## amorphous Si4O5N2, one Cl2 molecule
r²SCAN on r²SCAN+rVV10 geometries results
remark: not checked against measurements; a learned potential made the glass; for the intact gas, which may also react with the glass
median activation energy of permeability for 5 model cells (peak of the lowest-barrier path across the glass, gas-phase reference): 3.20 eV
median percolation barrier for diffusion through 5 glass cells, each measured from its deepest site: 3.21 eV

## organosilicate glass (SiCOH) with one methyl group to each Si (modelled as Si22C22O33H66), one CO molecule, at one cell's bottleneck, centred 1.76 Å from the nearest atom of the undisturbed glass, closest contact O to H 2.34 Å
rev-vdW-DF2 on r²SCAN+rVV10 geometries results
remark: not checked against measurements; the glass is a bond-switching model
energy barrier for permeation from the gas phase to the highest saddle point on the most favourable path through the glass: 0.22 eV
activation energy for diffusion, from the most stable site to the top of the easiest path through the glass: 0.46 eV

## glassy HfSiO$_4$, one triplet O2 molecule, site: one cell's bottleneck, ring: 1 Hf, 5 Si, 6 O, center to nearest atom of undisturbed glass: 1.89 Å, shortest contact: O–O 2.37 Å
PBE0-D3(BJ) on r²SCAN+rVV10 geometries results
remark: not checked against measurements; a learned potential made the glass; the search can miss sites where the gas takes an electron or reacts
energy barrier for permeation from the gas phase to the highest saddle point on the most favourable path through the glass: 1.49 eV
activation energy for diffusion, from the most stable site to the top of the easiest path through the glass: 1.49 eV

## hydrogen-free a-SiOC containing 9 at.% carbon (Si$_{42}$C$_{10}$O$_{64}$ cell), one H2O molecule, single-cell bottleneck in a ring containing 14 silicon, 2 carbon and 12 oxygen atoms, center-to-nearest-atom distance 2.95 Å in the pristine glass, closest approach 2.17 Å between H and O
rev-vdW-DF2 on r²SCAN+rVV10 geometries results
remark: not checked against measurements; the glass is a bond-switching model; for the intact gas, which may also react with the glass
energy barrier for permeation from the gas phase to the highest saddle point on the most favourable path through the glass: -0.24 eV
activation energy for diffusion, from the most stable site to the top of the easiest path through the glass: 0.33 eV

## amorphous SiO2 of ordinary density, built by bond switching, one CH4 molecule, at one cell's bottleneck, in a ring of 8 Si and 8 O atoms, centred 2.13 Å from the nearest atom of the undisturbed glass, closest contact H to O 2.18 Å
PBE0-D3(BJ) on r²SCAN+rVV10 geometries results
remark: not checked against measurements; the glass is a bond-switching model
energy barrier for permeation from the gas phase to the highest saddle point on the most favourable path through the glass: 1.38 eV
activation energy for diffusion, from the most stable site to the top of the easiest path through the glass: 1.69 eV

## organosilicate glass (SiCOH) with CH3/Si = 1/3 (Si$_{30}$C$_{10}$O$_{55}$H$_{30}$ model), one HCl molecule
rev-vdW-DF2 on r²SCAN+rVV10 geometries results
remark: not checked against measurements; the glass is a bond-switching model; in some cells one of the path's saddles is unconfirmed, so the barrier may be too low, or the top is approximate, as no saddle converged, or what the saddle joins is unconfirmed, or a lower path may be missing
median activation energy of permeability for 5 model cells (peak of the lowest-barrier path across the glass, gas-phase reference): 0.40 eV
median percolation barrier for diffusion through 5 glass cells, each measured from its deepest site: 0.82 eV

## Si$_{32}$C$_{16}$O$_{48}$H$_{32}$ model of organosilicate glass (SiCOH) in which one bridge in four is CH$_2$, one NO molecule, bottleneck of a single cell, ring of 7 Si + 1 C + 6 O, center 2.06 Å from nearest unperturbed host atom, min. contact O–H 2.13 Å
PBE0-D3(BJ) on r²SCAN+rVV10 geometries results
remark: not checked against measurements; the glass is a bond-switching model; the search can miss sites where the gas takes an electron or reacts
energy barrier for permeation from the gas phase to the highest saddle point on the most favourable path through the glass: 0.87 eV
activation energy for diffusion, from the most stable site to the top of the easiest path through the glass: 1.15 eV

## phosphosilicate glass with one P to eight Si (modelled as Si32P4O74), one CO2 molecule, at one cell's bottleneck, in a ring of 8 Si, 2 P and 10 O atoms, centred 2.21 Å from the nearest atom of the undisturbed glass, closest contact C to O 2.60 Å
r²SCAN on r²SCAN+rVV10 geometries results
remark: not checked against measurements; the glass is a bond-switching model
energy barrier for permeation from the gas phase to the highest saddle point on the most favourable path through the glass: 0.86 eV
activation energy for diffusion, from the most stable site to the top of the easiest path through the glass: 0.96 eV

## OSG (SiCOH) with two methyl groups per three Si atoms (modeled as Si$_{27}$C$_{18}$O$_{45}$H$_{54}$), one NH3 molecule, at the bottleneck of one simulation cell, centered 1.9 Å from the nearest atom of the unperturbed glass, shortest guest–host contact H···H 2.11 Å
r²SCAN+rVV10 results
remark: not checked against measurements; the glass is a bond-switching model; what the saddle joins is unconfirmed; the barrier is only a lower bound for its path; a lower path may be missing
energy barrier for permeation from the gas phase to the highest saddle point on the most favourable path through the glass: -0.06 eV
activation energy for diffusion, from the most stable site to the top of the easiest path through the glass: 0.35 eV
zero-point energy correction to the permeation barrier: 0.07 eV

## a-Si:H with 10 at.% H (H$_{12}$Si$_{108}$ model), one H2O molecule
r²SCAN+rVV10 results
remark: not checked against measurements; a learned potential made the glass; for the intact gas, which may also react with the glass; in some cells the gas is partly an ion, which semilocal DFT favours, or a lower path may be missing, or what the saddle joins is unconfirmed, or one of the path's saddles is unconfirmed, so the barrier may be too low
median activation energy of permeability for 5 model cells (peak of the lowest-barrier path across the glass, gas-phase reference): 2.60 eV
ZPE-corrected permeation barrier (highest point on the lowest-barrier path through the glass, relative to the free gas, median of 5 cells): 2.64 eV
median percolation barrier for diffusion through 5 glass cells, each measured from its deepest site: 3.13 eV
diffusion barrier height ΔE‡ + ΔZPE (highest point of the easiest path through the glass minus the lowest site, median of 5 cells): 3.10 eV

## glassy HfO$_2$, one N2 molecule, diffusion bottleneck in a single cell, its center 1.68 Å from the closest atom of the guest-free glass, closest contact d(N–O) = 1.74 Å
r²SCAN on r²SCAN+rVV10 geometries results
remark: not checked against measurements; a learned potential made the glass; for the intact gas, which may also react with the glass; the gas reacts beyond the saddle; the gas is partly an ion, which semilocal DFT favours; a lower path may be missing
energy barrier for permeation from the gas phase to the highest saddle point on the most favourable path through the glass: 5.22 eV
activation energy for diffusion, from the most stable site to the top of the easiest path through the glass: 4.34 eV

## amorphous SiOCN with 11% H (modelled as Si40O40N18C10H14), one N2 molecule, at one cell's bottleneck, in a ring of 10 Si, 2 C, 2 N and 6 O atoms, centred 2.19 Å from the nearest atom of the undisturbed glass, closest contact N to H 2.31 Å
rev-vdW-DF2 on r²SCAN+rVV10 geometries results
remark: not checked against measurements; the glass is a bond-switching model; for the intact gas, which may also react with the glass
energy barrier for permeation from the gas phase to the highest saddle point on the most favourable path through the glass: 0.96 eV
activation energy for diffusion, from the most stable site to the top of the easiest path through the glass: 1.26 eV